Calculated properties

Task: estimate the PBEsol on r2SCAN+rVV10 geometries result for an unsupported 6-cation-layer (001) slab cleaved from ferroelectric o-HfO2 (Pca21) (polar axis c, 1×2 cell, with 2 × (OH⁻ added on the positive face and H⁺ added on the negative face), doped with 1 Mg for Hf and 1 O vacancy per 52 Å² cell, dopants in the middle layers) (remark: not checked against measurements; the doped film is only metastable; includes a lasting rearrangement of the host; includes a rearrangement of a face; sensitive to the arrangement of H; its sign can depend on which middle layer the dopants took).
Answer: change on doping in the vacuum-level step (polarization's positive face minus polarization's negative face) -1.26 eV

Task: estimate the r2SCAN on r2SCAN+rVV10 geometries result for a free-standing ZrO2 slab (parent phase: tetragonal P42/nmc, orientation: (101), cation layers: 6) (indexed on a 3.6 × 3.6 × 5.2 Å cell, with 2 H2O taken up on each face, doped with 2 Gd for Zr and 1 O vacancy per 45 Å² cell, dopants in the outermost cation layer) (remark: not checked against measurements; sensitive to the arrangement of H).
Answer: change on doping in the vacuum-level step (face near the dopants minus far face) -1.23 eV

Task: estimate the PBEsol on r2SCAN+rVV10 geometries result for an unsupported 6-cation-layer (111) slab cleaved from ferroelectric o-Hf0.5Zr0.5O2 (Pca21) (polar axis c, Hf and Zr in alternate planes, with 1 × (OH⁻ added on the positive face and H⁺ added on the negative face), doped with 1 Ge for Hf per 45 Å² cell, dopants in the outermost cation layer at the polarization's negative face) (remark: not checked against measurements; includes a lasting rearrangement of the host; sensitive to the arrangement of H).
Answer: change on doping in the vacuum-level step (polarization's positive face minus polarization's negative face) -0.03 eV

Task: estimate the r2SCAN+rVV10 result for a free-standing (101) film of 6 cation layers cut from tetragonal (P42/nmc) HfO2 (indexed on a 3.6 × 3.6 × 5.2 Å cell, with 2 H2O taken up on each face, doped with 2 N for O and 1 O vacancy per 45 Å² cell, dopants in the outermost cation layer at the face with the lower vacuum level before doping) (remark: not checked against measurements; the doped film is only metastable; sensitive to the arrangement of H).
Answer: change on doping in the vacuum-level step (face with the higher vacuum level before doping minus face with the lower vacuum level before doping) 0.35 eV

Task: estimate the r2SCAN+rVV10 result for a freestanding (0001)-oriented film of wurtzite AlN (P63mc, 7 cation layers thick) (2×2 cell, with 3 × (OH⁻ added on the positive face and H⁺ added on the negative face), doped with 1 Sc for Al per 33 Å² cell, dopants in the outermost cation layer at the polarization's positive face) (remark: not checked against measurements; includes a lasting rearrangement of the host; sensitive to the arrangement of H).
Answer: change on doping in the vacuum-level step (polarization's positive face minus polarization's negative face) 0.04 eV

Task: estimate the LDA on r2SCAN+rVV10 geometries result for a free-standing (001) film of 6 cation layers cut from polar orthorhombic (Pca21) ZrO2 (polar axis c, 1×2 cell, with 2 × (OH⁻ added on the positive face and H⁺ added on the negative face), doped with 1 N for O and 1 F for O per 53 Å² cell, dopants in the outermost cation layer at the polarization's negative face) (remark: not checked against measurements; sensitive to the arrangement of H).
Answer: change on doping in the vacuum-level step (polarization's positive face minus polarization's negative face) -0.75 eV

Q: What does PBEsol on r2SCAN+rVV10 geometries give for a free-standing (0001) film of 7 cation layers cut from wurtzite (P63mc) ZnO (2×2 cell, with 2 × (OH⁻ added on the positive face and H⁺ added on the negative face), doped with 1 In for Zn and 1 N for O per 36 Å² cell, dopants in the middle layers) (remark: not checked against measurements; sensitive to the arrangement of H; its sign can depend on which middle layer the dopants took)?
A: The change on doping in the vacuum-level step (polarization's positive face minus polarization's negative face) is -0.35 eV.